Calculated properties

We ran SevenNet-l3i5 (machine-learned potential) on Ag (space group Im-3m) and found that its elastic modulus C11 is 78.26 GPa, its elastic modulus C12 is 89.57 GPa and its elastic modulus C44 is 43.86 GPa.

When GaAlNSb (space group P3m1, no. 156) is calculated with PET-OMAD-S (machine-learned potential) (remark: doubtful: the cell is unstable against strain in DFT), the elastic modulus C11 is 159.9 GPa, the elastic modulus C12 is 79.27 GPa, the elastic modulus C13 is 26.90 GPa, the elastic modulus C33 is 98.42 GPa and the elastic modulus C44 is -40.19 GPa.

We ran PBEsol on intermetallic LaCoPb (space group P4/nmm, no. 129) and found that its elastic modulus C11 is 106.2 GPa, its elastic modulus C12 is 53.07 GPa, its elastic modulus C13 is 36.52 GPa, its elastic modulus C33 is 105.8 GPa, its elastic modulus C44 is 5.60 GPa and its ν_VRH is 0.361.

We ran LDA on RbAgSiH6 (space group P312) (remark: doubtful: the cell is unstable against strain in DFT) and found that its elastic modulus C11 is 49.35 GPa, its elastic modulus C12 is 50.17 GPa, its elastic modulus C13 is 20.12 GPa, its elastic modulus C33 is 39.84 GPa and its elastic modulus C44 is 3.65 GPa.